First-principles data

[RPBE//r2SCAN+rVV10] unmodified (10-10) surface of B4-type (wurtzite) ZnO, reaction Zn* + Hacnac(g) → Zn(acnac)* + H* (on O) (acnac = 4-iminopent-2-en-2-olate) at a top Zn atom (originally bonded to 3 O), 1.34 nm² supercell (remark: not checked against measurements): reaction energy for uptake of the ligand = -0.91 eV